Simulation summary

Calculations on an O atom (bonded to 2 In and 1 Zn; 3.85 Å from the defect) at an O vacancy holding one H (charge -1; as H on metal; the missing O was bonded to 4 In; nearest metals In at 1.8 Å, In at 1.9 Å, In at 2.1 Å, In at 2.8 Å and Ga at 3.7 Å) in amorphous In-Ga-Zn-O (In:Ga:Zn = 5:1:3) with LAK on r2SCAN geometries (remark: such values missed their lab check; a learned potential made the glass; it may ionize in a larger cell; metals trap two of the electrons, and in HSE06 such forms are almost never as stable as charge +1) yield a quadrupole coupling C_Q of ¹⁷O of 2.77 MHz.
With LAK on r2SCAN geometries, we obtain for an O atom (bonded to 2 In and 1 Ga; to 1 In and 2 Ga without the defect; 3.27 Å from the defect) at interstitial H (charge -1; as H on metal; nearest metals In at 1.8 Å, In at 3.0 Å, Ga at 3.1 Å, Ga at 3.2 Å and Ga at 3.2 Å) in amorphous In-Ga-Zn oxide (In:Ga:Zn = 1:4:1) (remark: such values missed their lab check; a learned potential made the glass; usually not the lowest form at this charge; includes a lasting rearrangement of the glass) a quadrupole coupling C_Q of ¹⁷O of 3.68 MHz.